First-principles data

Crystal & Symmetry & Case & Theory & Result \\
\hline
Br1 Hg2 P1 & R3m & - & PBE+D3(BJ) & E$_f$ -0.1 eV/atom \\
NiCuAl & P3m1 & +3.6% biaxial strain in the (10-10) plane & PBE & DOS at the Fermi level 0.532 states/eV per atom; average Fermi velocity 4.974 10⁵ m/s; avg. in-plane stress (+ = tension) 6.839 GPa \\